Computed values

1. monoclinic hafnium oxide [P2_1/c], carbon dopant on an oxygen site, charge +1, spin 1/2, on the O site with 3 Hf at a mean 2.08 Å, about C1 symmetry, nucleus: Hf with 6 O at 2.07 to 2.25 Å and 1 C at 2.20 Å, 2.2 Å from the atom with the most spin: DD-PBE0 on HSE06 geometries (remark: the isotropic part lacks core polarization) A_iso(¹⁷⁷Hf) -16.1 MHz, ¹⁷⁷Hf anisotropic hyperfine parameter b (A∥ = a + 2b) 1.67 MHz